First-principles data

r2SCAN run on La₂RuRh₃Sb₄ (space group P4̄m2) finished: bare intraband plasma frequency ħω_p = 3.31 eV, lowest principal unscreened plasma frequency = 2.12 eV, lowest bulk plasmon energy = 15.60 eV, Q_LSP (−ε′/ε″) at 633 nm = 0.00, opaque-surface solar absorptance α_sol = 49 %, fraction of daylight transmitted by a 10-nm-thick film = 31 %
r2SCAN run on VSb2 (space group I4/mcm) finished: bare intraband plasma frequency ħω_p = 2.22 eV, lowest principal unscreened plasma frequency = 1.91 eV, lowest bulk plasmon energy = 17.89 eV, opaque-surface solar absorptance α_sol = 44 %, fraction of daylight transmitted by a 10-nm-thick film = 15 %, bandwidth of hyperbolic dispersion = 0.00 eV
r2SCAN+rVV10 run on La2Co (space group C2/m) finished: bare intraband plasma frequency ħω_p = 2.90 eV, lowest principal unscreened plasma frequency = 1.84 eV, lowest bulk plasmon energy = 10.73 eV, opaque-surface solar absorptance α_sol = 40 %, fraction of daylight transmitted by a 10-nm-thick film = 18 %, bandwidth of hyperbolic dispersion = 0.00 eV
r2SCAN run on SrCaNi₄Si₂ (space group P6̄m2) finished: bare intraband plasma frequency ħω_p = 5.48 eV, lowest principal unscreened plasma frequency = 1.68 eV, lowest bulk plasmon energy = 4.19 eV, energy width of the transparent range above the plasmon = 0.00 eV, Q_LSP (−ε′/ε″) at 633 nm = 0.16, opaque-surface solar absorptance α_sol = 41 %
r2SCAN run on Pt₂Cu₂Au₃ (space group P1̄) finished: bare intraband plasma frequency ħω_p = 5.65 eV, lowest principal unscreened plasma frequency = 5.28 eV, lowest bulk plasmon energy = 23.86 eV, Q_LSP (−ε′/ε″) at 633 nm = 0.48, opaque-surface solar absorptance α_sol = 34 %, fraction of daylight transmitted by a 10-nm-thick film = 26 %
r2SCAN+rVV10 run on Bi₂Cu₂InO₄Se₂ (space group I4/mmm) finished: bare intraband plasma frequency ħω_p = 1.88 eV, lowest principal unscreened plasma frequency = 0.29 eV, lowest bulk plasmon energy = 1.16 eV, energy width of the transparent range above the plasmon = 0.80 eV, opaque-surface solar absorptance α_sol = 71 %, fraction of daylight transmitted by a 10-nm-thick film = 73 %
r2SCAN run on NbNi15Si4 (space group P4/mmm) finished: bare intraband plasma frequency ħω_p = 1.94 eV, lowest principal unscreened plasma frequency = 1.22 eV, lowest bulk plasmon energy = 19.32 eV, Q_LSP (−ε′/ε″) at 633 nm = 0.28, opaque-surface solar absorptance α_sol = 36 %, fraction of daylight transmitted by a 10-nm-thick film = 17 %
r2SCAN run on Mg₂PtCu₃ (space group R3̄m) finished: bare intraband plasma frequency ħω_p = 5.03 eV, lowest principal unscreened plasma frequency = 3.59 eV, lowest bulk plasmon energy = 9.86 eV, Q_LSP (−ε′/ε″) at 633 nm = 1.2, opaque-surface solar absorptance α_sol = 29 %, fraction of daylight transmitted by a 10-nm-thick film = 34 %
r2SCAN run on Y₆CoIn₂ (space group Fm3̄m) finished: bare intraband plasma frequency ħω_p = 2.11 eV, lowest bulk plasmon energy = 12.07 eV, Q_LSP (−ε′/ε″) at 633 nm = 0.02, opaque-surface solar absorptance α_sol = 47 %, fraction of daylight transmitted by a 10-nm-thick film = 29 %, average interband dielectric loss factor ε″ over the 800–2500 nm band = 33
r2SCAN run on YScRh₄Ga₂ (space group P4/mmm) finished: bare intraband plasma frequency ħω_p = 2.78 eV, lowest principal unscreened plasma frequency = 2.59 eV, lowest bulk plasmon energy = 14.36 eV, Q_LSP (−ε′/ε″) at 633 nm = 0.31, opaque-surface solar absorptance α_sol = 45 %, fraction of daylight transmitted by a 10-nm-thick film = 37 %
r2SCAN run on Li₃Sn₂ (space group P2₁/m) finished: bare intraband plasma frequency ħω_p = 5.00 eV, lowest principal unscreened plasma frequency = 2.08 eV, lowest bulk plasmon energy = 12.83 eV, Q_LSP (−ε′/ε″) at 633 nm = 0.07, opaque-surface solar absorptance α_sol = 37 %, fraction of daylight transmitted by a 10-nm-thick film = 22 %
r2SCAN run on V₄Rh₅In (space group P4/mmm) finished: bare intraband plasma frequency ħω_p = 4.10 eV, lowest principal unscreened plasma frequency = 3.10 eV, lowest bulk plasmon energy = 11.31 eV, opaque-surface solar absorptance α_sol = 36 %, fraction of daylight transmitted by a 10-nm-thick film = 12 %, bandwidth of hyperbolic dispersion = 0.00 eV
r2SCAN run on AgMnS₂ (space group P6₃/mmc) finished: bare intraband plasma frequency ħω_p = 2.05 eV, lowest principal unscreened plasma frequency = 0.10 eV, lowest bulk plasmon energy = 5.93 eV, opaque-surface solar absorptance α_sol = 65 %, fraction of daylight transmitted by a 10-nm-thick film = 47 %, bandwidth of hyperbolic dispersion = 0.46 eV
r2SCAN run on Mg₃Pd₂Cu (space group Cmmm) finished: bare intraband plasma frequency ħω_p = 7.45 eV, lowest principal unscreened plasma frequency = 6.73 eV, lowest bulk plasmon energy = 11.83 eV, Q_LSP (−ε′/ε″) at 633 nm = 2.1, opaque-surface solar absorptance α_sol = 20 %, fraction of daylight transmitted by a 10-nm-thick film = 44 %
r2SCAN run on BaMgZn2In2 (space group P-3m1) finished: bare intraband plasma frequency ħω_p = 4.51 eV, lowest principal unscreened plasma frequency = 3.87 eV, lowest bulk plasmon energy = 10.47 eV, Q_LSP (−ε′/ε″) at 633 nm = 0.23, opaque-surface solar absorptance α_sol = 39 %, fraction of daylight transmitted by a 10-nm-thick film = 18 %
r2SCAN run on HfZrMo (space group I4mm) finished: bare intraband plasma frequency ħω_p = 4.48 eV, lowest principal unscreened plasma frequency = 3.50 eV, lowest bulk plasmon energy = 12.84 eV, opaque-surface solar absorptance α_sol = 42 %, fraction of daylight transmitted by a 10-nm-thick film = 24 %, bandwidth of hyperbolic dispersion = 0.00 eV
r2SCAN run on BaMg₄ (space group I4/mmm) finished: bare intraband plasma frequency ħω_p = 4.15 eV, lowest principal unscreened plasma frequency = 3.92 eV, lowest bulk plasmon energy = 9.46 eV, Q_LSP (−ε′/ε″) at 633 nm = 0.98, opaque-surface solar absorptance α_sol = 29 %, fraction of daylight transmitted by a 10-nm-thick film = 29 %
r2SCAN run on Pt2Zn3Ge2 (space group P63/mmc) finished: bare intraband plasma frequency ħω_p = 5.52 eV, lowest principal unscreened plasma frequency = 4.02 eV, lowest bulk plasmon energy = 15.68 eV, Q_LSP (−ε′/ε″) at 633 nm = 0.26, opaque-surface solar absorptance α_sol = 34 %, fraction of daylight transmitted by a 10-nm-thick film = 22 %
r2SCAN run on Ag₃InGa₃ (space group P6₃/mmc) finished: bare intraband plasma frequency ħω_p = 6.63 eV, lowest principal unscreened plasma frequency = 6.01 eV, lowest bulk plasmon energy = 10.13 eV, Q_LSP (−ε′/ε″) at 633 nm = 1.8, opaque-surface solar absorptance α_sol = 15 %, fraction of daylight transmitted by a 10-nm-thick film = 20 %
r2SCAN run on SrYAuSi₃ (space group Fmmm) finished: bare intraband plasma frequency ħω_p = 3.19 eV, lowest principal unscreened plasma frequency = 2.77 eV, lowest bulk plasmon energy = 14.41 eV, opaque-surface solar absorptance α_sol = 53 %, fraction of daylight transmitted by a 10-nm-thick film = 24 %, bandwidth of hyperbolic dispersion = 0.00 eV
r2SCAN run on ScTaPt4 (space group C2/m) finished: bare intraband plasma frequency ħω_p = 4.78 eV, lowest principal unscreened plasma frequency = 3.37 eV, lowest bulk plasmon energy = 12.08 eV, opaque-surface solar absorptance α_sol = 45 %, fraction of daylight transmitted by a 10-nm-thick film = 26 %, bandwidth of hyperbolic dispersion = 0.00 eV
r2SCAN run on Hf₂Pd₉Ga (space group P4/mmm) finished: bare intraband plasma frequency ħω_p = 2.99 eV, lowest principal unscreened plasma frequency = 2.75 eV, opaque-surface solar absorptance α_sol = 45 %, fraction of daylight transmitted by a 10-nm-thick film = 11 %, bandwidth of hyperbolic dispersion = 0.00 eV, average interband dielectric loss factor ε″ over the 800–2500 nm band = 19
r2SCAN+rVV10 run on BaTl₂Sb (space group P4mm) finished: bare intraband plasma frequency ħω_p = 3.01 eV, lowest principal unscreened plasma frequency = 1.24 eV, lowest bulk plasmon energy = 0.74 eV, interband absorption edge = 0.83 eV, energy width of the transparent range above the plasmon = 0.10 eV, opaque-surface solar absorptance α_sol = 51 %
r2SCAN run on Hf₂Rh₃ (space group C2/m) finished: bare intraband plasma frequency ħω_p = 3.18 eV, lowest principal unscreened plasma frequency = 2.89 eV, lowest bulk plasmon energy = 10.77 eV, opaque-surface solar absorptance α_sol = 45 %, fraction of daylight transmitted by a 10-nm-thick film = 23 %, bandwidth of hyperbolic dispersion = 0.00 eV